Simulation summary

Task: estimate the RPBE at r2SCAN's lattice result for the point defect P_Si in zircon (ZrSiO4) (charge state +1, D2d symmetry).
Answer: average P–O bond length over 4 bonds to the defect P 1.551 Å

Task: estimate the DFT-r2SCAN result for the undissociated screw dislocation in cubic aluminum arsenide (space group F-43m) (Burgers vector 1/2⟨110⟩, line along ⟨110⟩, core structure: shuffle set, in the middle of a six-membered ring, dipole array with cores 20 Å apart) (remark: not checked against measurements).
Answer: minimum bond angle in the dislocation core 90 deg, widest bond angle at the dislocation core 131 deg, minimum relative change in atomic Voronoi volume at the dislocation core, relative to bulk -2.4 % and maximum change in atomic Voronoi volume relative to bulk at the dislocation core 1.1 %

Task: estimate the harmonic transition-state theory on RPBE//rev-vdW-DF2 result for N2H4* dissociation to NH2NH* and H* on the Rh(111) surface with 1.9 preadsorbed EtCp ligands per nm² (supercell area of 1.57 nm²).
Answer: log10(k1/s⁻¹), forward step, T = 200 °C 2.1, log10(k1/s⁻¹), forward step, T = 300 °C 3.9, log10(k1/s⁻¹), forward step, T = 400 °C 5.1 and log10 of the reverse rate constant in s⁻¹ at 300 °C, per site at unit coverages 3.2

Q: What does DFT-HSE06 give for indium substituting for hafnium near the interface of amorphous HfO2 on amorphous InGaZnO4 (layer: amorphous HfO2, distance from interface 1: 1.5 Å, bonded atoms: 6 O) (remark: one site in one model; a metastable level; includes a wider rearrangement of the stack; involves a charge at which the stack's own anions bond to each other; not converged with the cell's size; this method missed its lab check; includes rebonding)?
A: The configuration coordinate displacement ΔQ for the +1/0 transition is 38.8 amu^½ Å.